| Formula | Space group | measured | Functional | Formation energy per atom [eV/atom] |
|---|---|---|---|---|
| La2FeCoGe2C | Cm, no. 8 | - | r²SCAN | -0.55 |
| K2LaNb6Cl18 | R-3, no. 148 | - | r²SCAN | -1.82 |
| KPbAcCl6 | P4_2nm, no. 102 | - | r2SCAN+rVV10 | -2.21 |
| HfNI | Pmmn, no. 59 | - | r2SCAN+rVV10 | -1.68 |
| Cu7Ag | P4/mmm | - | r²SCAN | 0.06 |
| Tb2FeSi2 | C2/m, no. 12 | - | r²SCAN | -0.70 |
| MgZn2Br6 | C2/c, no. 15 | - | r2SCAN+rVV10 | -1.21 |
| β-Al2Te3 | P21/c | Al2Te3 (phase not stated): formation enthalpy -78 kcal/mol, or -0.676 eV/atom (298 K, combustion microbomb calorimetry) | r2SCAN+rVV10 | -0.53 |
| Tl2Pb2OsO6 | C2/m, no. 12 | - | r²SCAN | -1.02 |
| RbBaUO4 | I4mm, no. 107 | - | r2SCAN+U | -3.13 |
| BaPd4Ag2 | I4/mmm | - | r²SCAN | -0.24 |
| Rb2KHgF5 | Immm, no. 71 | - | r²SCAN | -2.44 |
| Sc4Mg3In2 | P-3m1, no. 164 | - | r²SCAN | -0.28 |
| Ca4AsP2 | I-42d | - | r²SCAN | -1.28 |
| Ti2FeNiPt2Ga2 | P-4m2 | - | r²SCAN | -0.67 |
| Ag5IF4 | C2/m, no. 12 | - | r²SCAN | -0.99 |
| Y2Sc2Si2O | I4/mmm | - | r²SCAN | -1.55 |
| CaFeHf2N4 | Cmcm, no. 63 | - | r²SCAN | -1.42 |
| Cs6Br2Cl3F | C2/m, no. 12 | - | r2SCAN+rVV10 | -2.27 |
| Mo3Co3C | Fd-3m, no. 227 | - | r²SCAN | 0.00 |
| type-II clathrate CsNa2Ge17 | - | - | r²SCAN | -0.07 |
| Mg3In | R-3m, no. 166 | - | r²SCAN | -0.11 |
| Sr2LaGaSe5 | Cmc2_1, no. 36 | - | r2SCAN+rVV10 | -1.89 |
| Y4CTeSe2 | P2/m | - | r²SCAN | -1.54 |